Calculated properties

When AgCuI2 [P-4m2] is calculated with HSE, the theoretical band gap is 2.3 eV.
When half-Heusler NaZnSb is calculated with HSE, the theoretical band gap is 0.7 eV.